According to rVV10, C<sub>6</sub>H<sub>12</sub>N<sub>2</sub>PdS<sub>4</sub> [#2] (at 6 GPa) has a hole mass (harmonic mean over directions) of 2.025 m_e.
According to r2SCAN meta-GGA, SrCr<sub>2</sub>O<sub>5</sub> [#11] (remark: doubtful) has a hole mass (harmonic mean over directions) of 1.690 m_e.
According to HSE06+D3(BJ), C2N2O6S2 [C2/c] (at 6 GPa) (remark: doubtful) has a hole mass (harmonic mean over directions) of 4.933 m_e.
According to r2SCAN meta-GGA, Mg<sub>2</sub>CdZnO<sub>4</sub> [#156] has a hole mass (harmonic mean over directions) of 1.126 m_e.